monoclinic GaFe3Mo3Ge [Pm, no. 6] was studied in DFT (PBE), where its mean distance from the Ga site to its 12 nearest neighbours equals 2.713 Å.